{"compound": "ZrO2 in non-crystalline form", "system": "reaction Zr-O + NH3 → Zr-NH2 + H-O of one molecule with one Zr-O bond, at one 2.18 Å bond picked for a low product, with the attacked Zr bonded to 6 O, and the leaving O to 4 Zr at angles of 100°, 103° and 106° to the bond, with the molecule beside it, before it reacts", "method": "r²SCAN+rVV10", "remark": "a learned potential made the glass; other bonds change too", "Bader charge of the attacked Zr [e]": 2.65, "Bader charge of the leaving O [e]": -1.34, "Bader charge of the molecule's N [e]": -1.31, "Bader charge of the transferred H [e]": 0.45}
{"compound": "ZrSiO4 in non-crystalline form", "system": "reaction Zr-O + H2O → Zr-OH + H-O of one molecule with one Zr-O bond, at one 2.02 Å bond picked for a low product, with the attacked Zr bonded to 6 O, and the leaving O to 3 Zr at angles of 92° and 159° to the bond, at the transition state", "method": "r²SCAN+rVV10", "remark": "a learned potential made the glass; other bonds change too; the attacked bond doesn't fully break; a higher saddle may lie on the way", "Bader charge of the attacked Zr [e]": 2.72, "Bader charge of the leaving O [e]": -1.34, "Bader charge of the molecule's O [e]": -1.28, "Bader charge of the transferred H [e]": 0.65}